Simulation summary

gaseous Bi(NH2)2⁻, singlet, anion of: diamidobismuth
functional: ωB97X-D3(BJ)
vibrational zero-point energy: 1.348 eV
minimum harmonic frequency ω_min: 156 cm-1
largest harmonic wavenumber: 3604 cm-1

a-InGaZnO₄ (low density, 4.75 g/cc), O atom (bonded to 2 In and 1 Zn at 1.95 to 2.09 Å), defect-free, quenched sample 4
functional: HSE06 on r2SCAN geometries
remark: such values missed their lab check; a learned potential made the glass
C_Q (e²qQ/h) of ¹⁷O: 5.70 MHz

3C-silicon carbide (No. 216), B_C
functional: DD-RSH-CAM
remark: a lower state may be missing; a further charge may be stable; this method missed its lab check
upper limit of the stable charge-state range: 1 e
lower limit of the stable charge states: -1 e

gaseous PCl2(OiPr)⁺, doublet, cation of: dichloro(isopropoxy)phosphine
functional: ωB97X-D3(BJ)
charge on the P atom from Hirshfeld population analysis (HPA): 0.49 e
Hirshfeld q_min(Cl): 0.12 e
maximum Hirshfeld atomic charge q_max(Cl): 0.15 e
Hirshfeld charge on the isopropoxide ligand: 0.24 e
Hirshfeld spin density on P: 0.54
lowest spin population on an individual chlorine atom from Hirshfeld analysis: 0.14

bixbyite indium sesquioxide, (N_O–F_O) defect complex, charge +1, spin 1/2, about C1 symmetry, nucleus: In with 5 O at 2.09 to 2.21 Å and 1 N at 2.54 Å, 2.54 Å from the atom with the most spin
functional: PBEsol on HSE06 geometries
net spin within the atom's Voronoi cell: 0.015 electrons

reaction Ni(Me-amd)2* → Ni(Me-amd)* + Me-amd* on Al/Ni-terminated NiAl(110), Me-amd: N,N'-dimethylacetamidinate
functional: RPBE//rev-vdW-DF2
remark: the saddle has no imaginary mode on a rigid slab
intrinsic activation energy of the surface step, from the adsorbed reactant: 0.38 eV
transition-state energy relative to the gas-phase reactant: -0.60 eV

Pca2₁ ZrO₂ with 9.38% Ba on cation sites, compensated by vacancies on 4.69% of O sites, stress-free, one quasi-random Zr29Ba3O61 cell
functional: PBEsol
remark: not checked against measurements; the polar phase is strongly distorted
unit-cell dimension a: 5.275 angstrom
b-axis lattice constant: 5.114 angstrom
cell length c: 5.170 angstrom

HN(CH3)2 adsorbed on Si-terminated IrSi(011) (axes b < a < c)
functional: detailed balance with unit sticking on RPBE//rev-vdW-DF2
remark: the same calculation in rev-vdW-DF2 missed its lab check on binding energies
log10(k_des/s⁻¹) at 200 °C: 8.6
log10(k_des/s⁻¹) at 300 °C: 10.0
log10(k_des/s⁻¹) at 400 °C: 11.0

elementary step *IrCl₃ + *Si(CH₃)₃ → *IrCl₂ + *SiCl(CH₃)₃ on the Ir(111) surface
functional: rev-vdW-DF2
remark: this method missed its lab check
activation energy E_a (reference: reactants adsorbed separately): 1.45 eV

a-In–Ga–Zn–O with cation ratio In:Ga:Zn = 2:1:1, In atom (neighbours O at 2.10, 2.14, 2.19 and 2.25 Å; H at 1.83 Å; nearest metal Ga at 3.17 Å; 1.83 Å from the defect) at an O vacancy holding one H (charge +1; as H on metal; the missing O was bonded to 2 In and 1 Ga; nearest metals In at 2.1 Å, In at 2.1 Å, Ga at 2.8 Å, Zn at 3.7 Å and Ga at 3.9 Å)
functional: r2SCAN ΔSCF
remark: not checked against measurements; a learned potential made the glass; includes a lasting rearrangement of the glass; without the cell's charged background, about 0.2 eV higher per unit of positive charge
In 3d core-level binding energy shift relative to the In average in the defect-free film: 0.32 eV

6.25 cat.% Al + 6.25 cat.% Sc co-doped tetragonal ZrO₂ (P42/nmc) with compensating O vacancies on 3.12% of O sites, stress-free, one quasi-random Zr28Al2Sc2O62 cell
functional: r2SCAN
remark: the same calculation in r2SCAN+rVV10 missed its lab check; a more distorted form of the stress-free polar phase is lower; the tetragonal cell is distorted, and is tetragonal only on average
energy difference from the polar Pca2_1 phase, E − E(Pca2_1): -39.7 meV per formula unit

NH₂- and NH-covered beta-phase Si₃N₄(101̄0) (4.5 and 4.5 per nm², respectively), surface Si atom (bonded to 3 N, and to O of the adsorbate; 1.8 Å below the adsorbate-free surface's top heavy atom) beside reacted atomic O (turned into H2NO (with NH2 from the slab, on Si)), coverage 0.76 per nm²
functional: PBEsol ΔSCF on r2SCAN+rVV10 geometries
remark: its lab check passed, but had no case like this; other products may be lower
Si 2p3/2 XPS binding energy referred to the vacuum level of the surface before adsorption and calibrated to a single measured peak: 105.75 eV
Si 2p3/2 BE shift from the substrate signal: 0.30 eV

single Cu adatom on freestanding graphene with a divacancy passivated by 4 H atoms, one per edge atom
functional: HSE06+rVV10 on r2SCAN+rVV10 geometries
remark: not checked against measurements
permeation barrier across the sheet, referenced to the landing site: 1.22 eV

amorphous Al₂O₃ surface with an OH density of 7.2 nm⁻², MoO2Cl2 adsorbed on a full inhibitor layer of butyl(dimethylamino)dimethylsilane (bound by SiMe2(nBu)(NMe2) + H* → SiC6H15* + C2H7N; 2.7 per nm²), less one molecule per cell,, 1.11 nm² cell
functional: transition-state theory on rev-vdW-DF2//r2SCAN+rVV10
remark: not checked against measurements; one patch of a glass that a learned potential made; the reference layer relaxed to a lower form; the slab has a lower form; with estimated vibrations
Arrhenius activation energy of molecular desorption at 400 °C: 0.72 eV
common logarithm of k_des in s⁻¹ for the molecularly adsorbed species leaving intact at 250 °C: 11.3
common logarithm of k_des in s⁻¹ for the molecularly adsorbed species leaving intact at 400 °C: 12.8

Mo5As4 (I4/m), r2SCAN structure
functional: r2SCAN
v_F (Fermi-surface average): 4.35 ×10⁵ m/s

metallic rhodium (No. 225), close-packed ledge of type A, with a fourfold microfacet, on (111)-oriented surfaces, unreconstructed, one layer high
functional: r2SCAN+rVV10 on rescaled PBEsol geometries
remark: not checked against measurements; run without spin, though a magnetic state lies lower; not resolved from the numerical error
step-step interaction coefficient A (energy per unit length A/w², terrace width w): 144 meV Å

Ru–Ag pair (neutral atoms, isolated), lowest electronic state found, head-on collision, by centre-of-mass energy
functional: scalar-relativistic ωB97M-V
remark: not checked against measurements
closest-approach distance at 1000 eV: 0.697 angstrom
closest-approach distance at 3000 eV: 0.4982 angstrom

transition state in the aqueous cleavage of the Si-N bond of Si(OH)3-NHSiH3 (a cluster model of silicon nitride) by water (helped by F⁻), 3 further explicit waters, etchant at 1 mol/L, direct path with no adduct; at this point: Si-O forms, Si-N breaks and H transfer
functional: B3LYP-D4/C-PCM
Si–N distance to the leaving group: 2.383 angstrom
unsigned wavenumber of the imaginary mode: 196 cm-1
bond-forming Si–O distance: 1.772 angstrom
entering group–reaction centre–leaving group angle: 172 deg

Si(100)-(2×1), with one H on each dimer atom, RuO4 adsorbed, 1.18 nm² cell
functional: transition-state theory on rev-vdW-DF2//r2SCAN+rVV10
remark: not checked against measurements; a lower, reacted state exists; an electron probably moves on adsorption
Arrhenius activation energy of molecular desorption at 250 °C: 0.22 eV
common logarithm of k_des in s⁻¹ for the molecularly adsorbed species leaving intact at 150 °C: 12.5
common logarithm of k_des in s⁻¹ for the molecularly adsorbed species leaving intact at 250 °C: 13.0

TaI₅/SiH₃N(CH₃)₂ thermal ALD of TaSi₂ (TaI₅ dosed first) on Si-terminated TaSi₂(101̄2), doses: 10 Pa for 2 s then 100 Pa for 10 s, with 5 s purges
functional: a mean-field microkinetic model on RPBE//rev-vdW-DF2 (worse than guessing on published processes)
remark: this model missed its lab check; growth from the precursor alone may be false; some by-products' volatility is assumed; saturation is unsure, as dense layers rebuild the surface; no growth of TaSi2; that may be false, as this functional puts deposition too far uphill
net number of Si atoms deposited per unit area per cycle at 100 °C: 0.00 atoms/nm²
net number of Ta atoms deposited per unit area per cycle at 100 °C: 0.00 atoms/nm²
net number of Si atoms deposited per unit area per cycle at 300 °C: 0.036 atoms/nm²
net number of Ta atoms deposited per unit area per cycle at 300 °C: 0.018 atoms/nm²

bond scission in COOH* to give CO* and OH* on the N-terminated ε-TaN(101̄1) slab
functional: rev-vdW-DF2
r(C···O) of the scissile bond in the transition structure: 2.00 angstrom
imaginary frequency of the transition state (magnitude, rigid slab): 309 cm-1
net Bader charge on the adsorbate in the activated complex: -1.47 e
ΔZPE‡ (forward): -0.08 eV

bare RuAl(110), surface Ru atom (bonded to 6 Al and 4 Ru, and to N of the adsorbate; 0.2 Å above the adsorbate-free surface's top heavy atom) beside reacted Co(CO)3(NO) (split into C2CoNO3 (on Al and Ru) and CO (on Ru)), coverage 1.00 per nm²
functional: r2SCAN+rVV10
remark: other products may be lower
shortest Ru–Al bond length: 2.56 angstrom
maximum Ru–Al bond length: 2.77 angstrom
minimum Ru–Ru bond length: 2.96 angstrom
largest bonded Ru–Ru distance: 3.11 angstrom
substrate–adsorbate bond distance d(Ru–N): 1.91 angstrom

amorphous Si₃₆N₂₂C₂₈H₅₄ (SiCN:H, [H] = 39 at.%), reaction Si-CH3 + HBr → Si-Br + CH4 of one molecule with one Si-CH3 bond, at one 1.87 Å bond picked for a low transition state, with the attacked Si bonded to 1 N and 3 C, and the leaving C to 3 H and 1 Si at angles of 111°, 111° and 112° to the bond
functional: rev-vdW-DF2 on r2SCAN+rVV10 geometries
remark: barely checked against measurements; the glass is a bond-switching model; probably about 0.2 eV too low, to judge by coupled cluster on molecules; the highest of 2 saddles; a higher saddle may lie on the way
energy of the transition state with respect to the separated reactants (free molecule and glass): 0.43 eV
activation barrier ΔE‡ referenced to the molecule's most stable precursor state at the bond: 0.68 eV

HZO (No. 7), Oᵢ, polar orthorhombic phase, Hf and Zr in alternate (001) planes, charge +1, spin 1/2, about C1 symmetry, nucleus: Zr with 7 O at 2.03 to 2.28 Å, 4.57 Å from the atom with the most spin
functional: PBEsol on HSE06 geometries
remark: this charge is never the stable one; the isotropic part is numerically unsure by about 3 MHz; the isotropic part lacks core polarization
⁹¹Zr isotropic hyperfine coupling constant: -8.93 MHz